Calculated properties

We ran MACE-MPA-0+D3(BJ) (machine-learned potential) on ordered Ba$_{0.5}$Sr$_{0.5}$As$_2$O$_6$ (space group P2/m, monoclinic) (remark: without LO-TO splitting) and found that its highest-frequency Γ mode without LO–TO splitting is 726 cm⁻¹.
When HfZr$_2$CN$_2$ (space group P3m1, trigonal) is calculated with PBE, the ρ is 9.022 g cm⁻³, the average nearest-neighbour interatomic distance is 2.293 Å, the lattice constant a is 3.265 Å, the lattice parameter c is 7.991 Å and the average Zr-site bond length (6 nearest neighbors) is 2.313 Å.